transition state for the gas-phase ligand-exchange reaction WH2(O)F2 + BH3 → WH3(O)F + BH2F, singlet path, step 2 of 2 by ωB97X-D3(BJ) => imaginary frequency magnitude 43 cm-1, additional inter-reactant W–B bond distance 2.47 Å, Mayer bond order of the additional W–B bond between the two reactants 0.29, total Hirshfeld charge of the reactant 1 fragment 0.06 e
Zr diffusion along the coincidence interface between Ru (0001) and the Ti-terminated (111) face of TiN, matched at 16:13 surface cells, rotated by 13.9°, TiN strained by 0.3% and 0.3% by DFT-r2SCAN (remark: this method missed its lab check; an idealized interface) => Q = E_f + Em along [2-1-10] (E_f = 0 if no defect must form) 3.91 eV, Q = E_f + Em along [01-10] (E_f = 0 if no defect must form) 3.91 eV, change in diffusion activation energy from bulk to boundary (direction of lowest activation energy) -0.84 eV, Qgb − Qv + E_seg (minimum over directions, E_seg < 0 for segregation) -1.17 eV
the aqueous cleavage of the Si-N bond of Si(NH2)(OH)2-NH2 (a cluster model of silicon nitride) by HO2⁻ (keeping its O-O bond), 3 further explicit waters, etchant at 1 mol/L, an alternative to the lowest path found, associative path by LC-ωPBE-D3(BJ)/SMD//B3LYP-D4 (remark: this method missed its lab check; ωB97M-V's Si-N barriers are far below those from measured etch rates) => Gibbs free energy barrier at 25 °C (largest rise from the reactants or any preceding minimum) 41.0 kJ mol⁻¹
hydrolysis by water of the Si-Si bond of SiH3-SiH3 in aqueous solution (cluster model of silicon), 6 further explicit waters, in pure water, associative path by ωB97M-V/C-PCM//B3LYP-D4 (remark: this method missed its lab check; the change with temperature is unreliable) => decadic logarithm of the Eyring–Polanyi rate per bond in s⁻¹ at 80 °C in neat water -7.4, decadic logarithm of the Eyring–Polanyi rate per bond in s⁻¹ at 160 °C in neat water -5.2
gallium arsenide (space group No. 216), ordered alloy formed by replacing 1 out of every 8 As atoms with Te, neutral Ga8As7Te cell of symmetry F-43m, in tension along [111], other stresses relaxed by DFT-r2SCAN => energy relative to the unstrained structure at 1% tensile strain 0.3 meV per atom, energy relative to the unstrained structure at 2.5% tensile strain 2.9 meV per atom, energy relative to the unstrained structure at 5% tensile strain 13.9 meV per atom, energy relative to the unstrained structure at 7.5% tensile strain 33.1 meV per atom, energy relative to the unstrained structure at 10% tensile strain 59.5 meV per atom, energy relative to the unstrained structure at 12.5% tensile strain 91.5 meV per atom
amorphous In-Ga-Zn oxide (In:Ga:Zn = 1:2:1), Zn atom (bonded to 4 O; 3.80 Å from the defect) at an O vacancy with one H 3.5 Å away (charge -1; as H on metal; the missing O was bonded to 1 In and 2 Ga; the metals nearest to the vacant site are In at 1.5 Å, Ga at 1.7 Å, In at 2.6 Å, Ga at 2.9 Å and Ga at 3.2 Å) by DFT-r2SCAN (remark: such values missed their lab check; a learned potential made the glass; metals trap two of the electrons, and in HSE06 such forms are almost never as stable as charge +1) => ⁶⁷Zn quadrupolar coupling constant C_Q -12.9 MHz, EFG tensor asymmetry 0.17
(101) surface of α-cristobalite SiO2 with a single-silanol density of 4.9 nm⁻², O atom (in C3H9O4Si; bonded to O and C) of the adsorbed product of the step O-SiHMe(OEt)* + O3 → O-SiH(OEt)(OOOMe)* (earlier: SiHMe(OEt)2 binds at O-H and loses OEt as EtOH), coverage 0.61 per nm² by r²SCAN on r²SCAN+rVV10 geometries (remark: the product may have lower forms) => ground-state q_Bader(O) -0.53 e
Si(111), with one CH3 on each top Si atom, surface Si atom (bonded to 3 Si, and to C of the adsorbate; 1.9 Å below the adsorbate-free surface's top heavy atom) beside reacted C2H4 (turned into C3H7 (with CH3 from the slab, on Si)), coverage 0.87 per nm² by r²SCAN+rVV10 (remark: other products may be lower) => Si-Si bond distance 2.36 Å, d(Si–C_ads) 1.92 Å
amorphous In2O3 with an amorphous HfO2 overlayer, In atom (bonded to 6 O at 2.11 to 2.32 Å; 4.3 Å from the defect's centre; 2.1 Å into the amorphous In2O3 from the interface) at an In vacancy with added 3 H (charge +6; 3.0 Å into the amorphous In2O3 from the interface) in a stack by HSE06 ΔSCF (remark: atoms' shifts narrowly missed their lab check; one small model of the interface; includes a wider rearrangement of the stack; an unsure alignment) => change in the same atom's In 3d binding energy on introducing the defect 1.08 eV
(001)Si/Si4O5N2 structure, Si atom (bonded to 1 H at 1.61 Å and 3 Si at 2.34 to 2.38 Å; bonded to the added H; 4.6 Å into the Si from the interface) at interstitial H (charge +1; 5.4 Å into the Si from the interface) in a stack by DFT-HSE06 (remark: one small model of the interface) => net charge on Si from ground-state IAO population analysis 0.21 e
rock-salt MgO with 1 Li for Mg and 1 F for O in 16 formula units, lowest arrangement found, stress-free, space group I4mm by HSE06 on r²SCAN+rVV10 geometries (remark: not checked against measurements) => theoretical band gap 6.55 eV
amorphous 2:1:3 indium-gallium-zinc oxide, Ga atom (with a share of the trapped electrons; neighbours O at 1.88, 2.00, 2.08 and 2.13 Å; nearest metal In at 2.86 Å; 1.88 Å from the defect) at an O vacancy holding one H (charge -1; as H on metal; the missing O was bonded to 2 In and 1 Ga; nearest metals In at 1.9 Å, Ga at 1.9 Å, In at 2.4 Å, Zn at 2.6 Å and Zn at 3.3 Å) by HSE06 ΔSCF on r²SCAN geometries (remark: not checked against measurements; a learned potential made the glass; it may ionize in a larger cell; metals trap two of the electrons, and in HSE06 such forms are almost never as stable as charge +1; without the cell's charged background, about 0.2 eV higher per unit of positive charge) => core-electron binding energy shift ΔCEBE of Ga 2p from the Ga mean in the defect-free film -0.60 eV
niobium disilicide (space group No. 180), Al diffusing by the vacancy mechanism, on Si's site, paired with a vacancy of Si, rich limits set by the pure elements or spontaneous vacancies, ignoring other compounds by PBEsol on r²SCAN geometries (remark: the same calculation in r2SCAN missed its lab check; diffusion in real samples may be far faster) => diffusion activation energy at the equilibrium vacancy concentration under Nb-rich conditions 2.60 eV, diffusion activation energy at the equilibrium vacancy concentration under Si-rich conditions 3.59 eV
bixbyite indium oxide (space group No. 206), Ag incorporated on the In sublattice (Ag_In), charge +1, spin 1/2, on the In site with 6 O at a mean 2.18 Å, about Ci symmetry, nucleus: O with 1 Ag at 2.04 Å and 3 In at 2.21 to 2.26 Å, 2.04 Å from the atom with the most spin, mean of 4 alike by DFT-HSE06 => site-projected net spin of p character (PAW sphere) 0.032 electrons
adlayer of C2H5 on Al/Cu-terminated θ-CuAl2(101), 1.41 nm² cell by optB88-vdW//rev-vdW-DF2 (remark: not checked against measurements; the surface itself rearranges; at best metastable in rev-vdW-DF2; may be far too high, as forms that rebuild the surface were set aside) => mean formation energy per adsorbate at 9.2 per nm², against CH4(g) and H2(g) 1.69 eV, mean formation energy per adsorbate at 9.9 per nm², against CH4(g) and H2(g) 1.87 eV
scandium-doped tetragonal Hf0.25Zr0.75O2 (space group P42/nmc) with Sc on 12.5% of its cation sites and compensating vacancies on 3.12% of its O sites, stress-free, one quasi-random Zr21Hf7Sc4O62 cell by DFT-PBEsol (remark: not checked against measurements) => smallest of the three pseudocubic lattice parameters 5.056 Å, pseudocubic lattice parameter bpc, with apc ≤ bpc ≤ cpc 5.059 Å, longest pseudocubic axis 5.118 Å
free-standing (010) slab of antipolar orthorhombic (Pbca) HfO2 with 6 cation layers, indexed on a 10.0 × 5.2 × 5.0 Å cell, with 2 × (O replaced by NH) on each face per 50 Å² cell by one-shot HSE06 on r²SCAN+rVV10 orbitals and geometries (remark: this method missed its lab check; sensitive to the arrangement of H; the k-mesh can miss a band edge) => average bulk-referenced IP of the two surfaces 8.71 eV
B diffusion along the coincidence interface of Mo(001) with TiN(001), matched at 8:9 surface cells, rotated by 45°, TiN strained by -0.7% and -0.7% by DFT-r2SCAN (remark: this method missed its lab check; an idealized interface) => interstitial B migration energy along [010] 1.55 eV, interstitial B migration energy along [-100] 1.55 eV
the gas-phase silylation ScBr3 + Si2Cl6 → Sc(SiCl3)Br2 + SiBrCl3 by ωB97X-D3(BJ) => r(Sc–Br) of the reacting bond in the first reactant 2.41 Å, Sc–Br Mayer bond order in the first reactant (reacting bond) 1.12, Sc Hirshfeld charge (first reactant) 0.59 e, Si–Si distance of the second reactant's reacting bond 2.31 Å, MBO of the reacting Si–Si bond in reactant 2 0.90, Hirshfeld charge of the reacting Si atom in the second reactant 0.24 e
amorphous 2:3:1 indium-gallium-zinc oxide, Ga atom (neighbours O at 1.82, 1.82, 1.84 and 1.93 Å; nearest metal Ga at 3.27 Å; 2.44 Å from the defect) at interstitial H (charge +1; as a hydroxyl; nearest metals Ga at 2.4 Å, Ga at 2.7 Å, Ga at 2.7 Å, Ga at 3.4 Å and In at 3.5 Å) by DFT-r2SCAN (remark: not checked against measurements; a learned potential made the glass; without the cell's charged background, about 0.2 eV higher per unit of positive charge; with the core hole its sign may differ) => Ga 1s BE shift (initial state only) vs. mean Ga BE of the defect-free film 0.16 eV, defect-induced initial-state shift in the Ga 1s binding energy of the same atom 0.38 eV
wurtzite aluminum nitride (space group No. 186), complex formed by an Al vacancy and S incorporated on the N sublattice (V_Al–S_N), charge +1, spin 3/2, about Cs symmetry, nucleus: Al with 4 N at 1.87 to 1.88 Å, 1.88 Å from the atom with the most spin, mean of 2 alike by r²SCAN on HSE06 geometries (remark: the ground state is unsure; the isotropic part lacks core polarization) => ²⁷Al isotropic hyperfine coupling constant -9.37 MHz, ²⁷Al dipolar hyperfine coupling b (A∥ = a_iso + 2b) 0.37 MHz
bare Mo(110), band of the skeletal bend at C bonded to three C and Ru (the 3rd highest in wavenumber of 3 such; 2 modes per cell) at the reacting site after the step Ru(dmbd)(CO)3 → Ru(dmbd)(CO)2* + CO* (dmbd = 2,3-dimethylbutadiene), 1.1 nm² cell by r²SCAN+rVV10 (remark: such values missed their lab check in r2SCAN+rVV10; the product may have lower forms) => harmonic vibrational frequency (intensity-weighted average) 434 cm-1, harmonic wavenumber with deuterium substituted for hydrogen 387 cm-1
amorphous In-Ga-O with In:Ga = 1:5, O atom (bonded to 1 In and 2 Ga; 3.88 Å from the defect) at interstitial H (charge -1; as H on metal; nearest metals In at 1.8 Å, Ga at 2.5 Å, Ga at 2.7 Å, Ga at 2.9 Å and Ga at 3.0 Å) by DFT-r2SCAN (remark: not checked against measurements; a learned potential made the glass; usually not the lowest form at this charge; without the cell's charged background, about 0.2 eV higher per unit of positive charge; with the core hole its sign may differ) => O 1s BE shift (initial state only) vs. mean O BE of the defect-free film 0.19 eV, defect-induced initial-state shift in the O 1s binding energy of the same atom -0.03 eV
the reaction Ru(tmm)(CO)3* → Ru(tmm)(CO)2* + CO* on Ru(10-15) precovered with 11.8 H per nm², 1.69 nm² cell, tmm: trimethylenemethane by rev-vdW-DF2 => TS Ru···O distance (bond cleavage) 2.49 Å, imaginary frequency of the transition state (magnitude, rigid slab) 82 cm-1, q_ads(TS), net Bader charge -1.03 e, ZPE correction to Ea,fwd -0.01 eV